First-principles data

Calculations on a neutral S vacancy (site 1 of 4) in hexagonal VMo$_{2}$TaS$_{8}$ (vanadium molybdenum tantalum sulfide) (P$\bar{6}$m2, #187) (36-atom supercell, referenced to the pure elements) with r²SCAN+D3(BJ) (remark: doubtful: it includes the strain energy of another functional's geometry) yield a defect formation energy of 3.36 eV.
With r²SCAN+SOC, we obtain for a (1 0 0) slab of tetragonal NbRh$_{8}$ intermetallic (I4/mmm, #139) (t$_{film}$ = 8.1 Å) a density of states within about 0.2 eV of the Fermi level of 1.231 states/eV per atom.
Calculations on a (1 0 0) slab of tetragonal VRh$_{2}$Ga intermetallic (I4/mmm, #139) (t$_{film}$ = 3.9 Å) with SOGGA yield a net moment of 0.24 μB/atom.
With HSE06, we obtain for Cu substituting for Cd (site 2 of 3) in Cd3ZnSe2Te2 (Pm) (1 in 12) a calculated widest gap near the Fermi level of 1.366 eV and a calculated gap between filled and empty levels of 0.000 eV.
With r²SCAN, we obtain for a neutral F vacancy (site 5 of 6) in triclinic CsAg$_{3}$F$_{6}$ (cesium silver fluoride) (P1, #1) (30 atoms per supercell) a mean outward shift of the defect site's first shell of neighbours of 0.038 Å and a largest shift of a host atom of 0.695 Å.
With r²SCAN+rVV10, we obtain for Mn substituting for Mg (4-fold site) in hexagonal Mg$_{2}$Mo$_{3}$O$_{8}$ (magnesium molybdenum oxide) (P6$_{3}$mc, #186) (site fraction 1/4) a net spin moment of the cell of 5 μB.
Calculations on monoclinic Cd$_{2}$Zn$_{3}$S$_{5}$ (cadmium zinc sulfide) (Cm, #8) with HSE06 yield a volume of 22.0 Å³/atom.
Calculations on Ta substituting for Y in Y2RuNi (P4/mmm) (1 in 16) with LDA (remark: doubtful: it includes the strain energy of another functional's geometry) yield a substitution energy of 0.16 eV.